Calculated properties

Task: estimate the r2SCAN result for Hf4SnC2Bi in P-6m2.
Answer: V_zz(Sn) -31.4 ×10²¹ V/m², EFG asymmetry (Sn) 0.00, V_zz(C) 0.13 ×10²¹ V/m², EFG asymmetry (C) 0.00, V_zz(Bi) -43.6 ×10²¹ V/m² and EFG asymmetry (Bi) 0.00

Q: What does r2SCAN+rVV10 give for Rb2Te3V in No. 2?
A: The V_zz(V) is 4.80 ×10²¹ V/m², the EFG asymmetry (V) is 0.68, the absolute value of the nuclear quadrupole coupling constant of vanadium is 6.04 MHz and the highest-frequency V NQR line is 1.23 MHz.

Task: estimate the r2SCAN result for Mo4Cr5 in I4/mmm.
Answer: V_zz(Mo) -2.26 ×10²¹ V/m², EFG asymmetry (Mo) 0.76, absolute value of the nuclear quadrupole coupling constant of molybdenum 1.20 MHz and highest-frequency Mo NQR line 0.331 MHz

Q: What does r2SCAN give for AcKO4Sn in No. 107?
A: The V_zz(K) is -0.87 ×10²¹ V/m², the EFG asymmetry (K) is 0.00, the absolute value of the nuclear quadrupole coupling constant of potassium is 1.27 MHz, the highest-frequency K NQR line is 0.637 MHz, the V_zz(Ac) is -28.9 ×10²¹ V/m² and the EFG asymmetry (Ac) is 0.00.

Q: What does r2SCAN give for Pd8SSi2 in No. 12?
A: The V_zz(Si) is -0.81 ×10²¹ V/m², the EFG asymmetry (Si) is 0.99, the V_zz(S) is 1.15 ×10²¹ V/m², the EFG asymmetry (S) is 0.25, the absolute value of the nuclear quadrupole coupling constant of sulfur is 1.93 MHz and the highest-frequency S NQR line is 0.975 MHz.

Task: estimate the r2SCAN result for YFe2Ga in Pmma.
Answer: V_zz(Y) -3.77 ×10²¹ V/m², EFG asymmetry (Y) 0.71, V_zz(Ga) 4.54 ×10²¹ V/m², EFG asymmetry (Ga) 0.22, absolute value of the nuclear quadrupole coupling constant of gallium 18.8 MHz and highest-frequency Ga NQR line 9.46 MHz

Q: What does r2SCAN give for Cr3InS5 in No. 12?
A: The V_zz(In) is -2.97 ×10²¹ V/m², the EFG asymmetry (In) is 0.77, the absolute value of the nuclear quadrupole coupling constant of indium is 55.4 MHz and the highest-frequency In NQR line is 8.78 MHz.

Task: estimate the r2SCAN+rVV10 result for SbTe3Y4 in No. 221.
Answer: V_zz(Sb) 0.00 ×10²¹ V/m², V_zz(Te) 1.30 ×10²¹ V/m² and EFG asymmetry (Te) 0.00

Q: What does r2SCAN give for Fe3Rh4Sn in No. 123?
A: The V_zz(Rh) is 2.31 ×10²¹ V/m², the EFG asymmetry (Rh) is 0.92, the V_zz(Sn) is -2.48 ×10²¹ V/m² and the EFG asymmetry (Sn) is 0.00.

Task: estimate the r2SCAN+rVV10 result for Sr6Sn2ON in Fm-3m.
Answer: V_zz(Sr) -13.1 ×10²¹ V/m², EFG asymmetry (Sr) 0.00, absolute value of the nuclear quadrupole coupling constant of strontium 96.9 MHz, highest-frequency Sr NQR line 16.1 MHz, V_zz(Sn) 0.00 ×10²¹ V/m² and V_zz(O) 0.00 ×10²¹ V/m²

Task: estimate the r2SCAN result for Ag2BiMnS4 in No. 31.
Answer: V_zz(Ag) 3.21 ×10²¹ V/m², EFG asymmetry (Ag) 0.29, V_zz(Bi) -3.71 ×10²¹ V/m², EFG asymmetry (Bi) 0.86, absolute value of the nuclear quadrupole coupling constant of bismuth 37.9 MHz and highest-frequency Bi NQR line 5.92 MHz

Q: What does r2SCAN give for AgO12P3Th2 in No. 9?
A: The V_zz(Ag) is 6.55 ×10²¹ V/m² and the EFG asymmetry (Ag) is 0.83.